First-principles data

Compound; Functional; Remark; Result
a single W adatom on Cu(100) with Zn in a quarter of its top layer; transition-state theory on r2SCAN+rVV10; "not checked against measurements; the adatom is metastable, as it's lower once it enters or rearranges the surface; functionals disagree on its spin; the added element's arrangement is assumed"; "single-path hopping rate in the most favourable direction at 25 °C 0.74 s⁻¹; single-path hopping rate in the most favourable direction at 100 °C 240 s⁻¹; single-path hopping rate in the most favourable direction at 250 °C 180000 s⁻¹; single-path hopping rate in the most favourable direction at 400 °C 7e+06 s⁻¹"
lone Rh ad-atom on Pd(100); transition-state theory on RPBE with PBEsol's prefactor; "the same calculation in r2SCAN+rVV10 missed its lab check on barriers; the slab's magnetism may be an artefact"; "single-path hopping rate in the most favourable direction at 25 °C 0.00072 s⁻¹; single-path hopping rate in the most favourable direction at 100 °C 1.0 s⁻¹; single-path hopping rate in the most favourable direction at 250 °C 3900 s⁻¹; single-path hopping rate in the most favourable direction at 400 °C 380000 s⁻¹"
Au/Ru(0001) (single adatom, 1.5% biaxial tensile strain); transition-state theory on PBEsol with r2SCAN+rVV10's prefactor; "not checked against measurements; only a scale, as the barrier is under 3 kT"; "single-path hopping rate in the most favourable direction at 250 °C 6.9e+10 s⁻¹; single-path hopping rate in the most favourable direction at 400 °C 1.3e+11 s⁻¹"
lone Bi ad-atom on Ir(100); transition-state theory on r2SCAN+rVV10; this method missed its lab check on barriers; "single-path hopping rate in the most favourable direction at 25 °C 5e-05 s⁻¹; single-path hopping rate in the most favourable direction at 100 °C 0.11 s⁻¹; single-path hopping rate in the most favourable direction at 250 °C 660 s⁻¹; single-path hopping rate in the most favourable direction at 400 °C 83000 s⁻¹"